DFT results

At the r2SCAN+rVV10 level, the mercury cadmium arsenide HgCdAs$_4$ (Pc) shows a compression modulus of 52 GPa.
At the DFT-r2SCAN level, Cd$_3$Sb$_2$O$_8$ (I4$_1$/a) shows a compression modulus of 149 GPa.
According to DFT-PBEsol, the zirconium niobium nitride ZrNb$_3$N$_3$ (Pm-3m) has a compression modulus of 289 GPa.
At the DFT-r2SCAN level, NaCl-type thorium monocarbide shows a compression modulus of 139 GPa. Experiment gives it a bulk modulus of 125 GPa.